When Y3TaN4 (space group Cmmm, no. 65) is calculated with r²SCAN, the G-modulus is 151 GPa and the Young's modulus of elasticity is 365 GPa.